Computed values

PBEsol on rescaled r²SCAN geometries predicts that a substrate-free layer, 0.61 nm thick, parallel to the (111) plane of CoSi2 (Fm-3m) (6 atomic layers, both faces Si-terminated and cut 0.77 Å above the next Co layer, with 8.2 H atoms/nm² adsorbed in an ordered layer on the top face) (remark: not checked against measurements) has an adsorption energy per H atom relative to ½ H2 (negative = bound, no ZPE) of -0.46 eV.

RPBE on rescaled PBEsol geometries predicts that a substrate-free layer, 1.2 nm thick, parallel to the (110) plane of AlCo (Pm-3m) (6 atomic layers, with 8.9 H atoms/nm² adsorbed in an ordered layer on the top face) (remark: not checked against measurements) has an adsorption energy per H atom relative to ½ H2 (negative = bound, no ZPE) of -0.52 eV.

PBEsol on rescaled r²SCAN geometries predicts that a substrate-free layer, 0.71 nm thick, parallel to the (111) plane of Al3Sc (Pm-3m) (3 atomic layers, with 3.5 H atoms/nm² adsorbed in an ordered layer on the top face) (remark: not checked against measurements) has an adsorption energy per H atom relative to ½ H2 (negative = bound, no ZPE) of -0.50 eV.

DFT (r2SCAN) gives a substrate-free layer, 1.12 nm thick, parallel to the (111) plane of AlRu (Pm-3m) (13 atomic layers, both faces Al-terminated, with 6.5 H atoms/nm² adsorbed in an ordered layer on the top face) (remark: not checked against measurements) an adsorption energy per H atom relative to ½ H2 (negative = bound, no ZPE) of -0.91 eV.

PBEsol on rescaled r²SCAN geometries gives a substrate-free layer, 1.77 nm thick, parallel to the (001) plane of AsNb (I4_1md) (12 atomic layers, unlike faces with the top one Nb-terminated, with 8.3 H atoms/nm² adsorbed in an ordered layer on the top face) (remark: not checked against measurements) an adsorption energy per H atom relative to ½ H2 (negative = bound, no ZPE) of -0.91 eV.

RPBE on rescaled r²SCAN geometries gives a substrate-free layer, 0.63 nm thick, parallel to the (110) plane of AlRh (Pm-3m) (3 atomic layers, with 8 H atoms/nm² adsorbed in an ordered layer on the top face) (remark: not checked against measurements) an adsorption energy per H atom relative to ½ H2 (negative = bound, no ZPE) of -0.26 eV.

PBEsol on rescaled r²SCAN geometries gives a free-standing 2.9 nm thick (110) film of Mo (Im-3m) (13 atomic layers, with 7.1 H atoms/nm² adsorbed in an ordered layer on the top face) (remark: not checked against measurements) an adsorption energy per H atom relative to ½ H2 (negative = bound, no ZPE) of -0.89 eV.

DFT (r2SCAN) gives a substrate-free layer, 1.06 nm thick, parallel to the (110) plane of AlIr (Pm-3m) (5 atomic layers, with 7.9 H atoms/nm² adsorbed in an ordered layer on the top face) (remark: not checked against measurements) an adsorption energy per H atom relative to ½ H2 (negative = bound, no ZPE) of -0.71 eV.

DFT (r2SCAN) gives a free-standing 1.07 nm thick (001) film of TiSi2 (Fddd) (with a the shortest axis and c the longest, 5 atomic layers, with 5.1 H atoms/nm² adsorbed in an ordered layer on the top face) (remark: not checked against measurements; for the clean film: magnetic here, unlike the bulk, perhaps spuriously) an adsorption energy per H atom relative to ½ H2 (negative = bound, no ZPE) of -0.13 eV.

DFT (r2SCAN) gives a substrate-free layer, 1.17 nm thick, parallel to the (010) plane of NiSi (Pnma) (7 atomic layers, with 3.5 H atoms/nm² adsorbed in an ordered layer on the top face) (remark: not checked against measurements) an adsorption energy per H atom relative to ½ H2 (negative = bound, no ZPE) of -0.52 eV.

DFT (r2SCAN) gives a substrate-free layer, 0.99 nm thick, parallel to the (110) plane of Al2Cu (I4/mcm) (9 atomic layers, both faces Al-terminated and cut 1.35 Å above the next Al layer, with 4.9 H atoms/nm² adsorbed in an ordered layer on the top face) (remark: not checked against measurements) an adsorption energy per H atom relative to ½ H2 (negative = bound, no ZPE) of -0.36 eV.

DFT (r2SCAN) predicts that a substrate-free layer, 1.24 nm thick, parallel to the (111) plane of NiSi2 (Fm-3m) (12 atomic layers, both faces Si-terminated and cut 0.78 Å above the next Ni layer, with 8 H atoms/nm² adsorbed in an ordered layer on the top face) (remark: not checked against measurements) has an adsorption energy per H atom relative to ½ H2 (negative = bound, no ZPE) of -0.36 eV.